Simulation summary

According to DFT-r2SCAN, CaHfRh (P4/nmm) has a bulk modulus K of 63 GPa.
According to DFT-r2SCAN, ZnGaAl5 (P4/mmm) has a bulk modulus K of 77 GPa.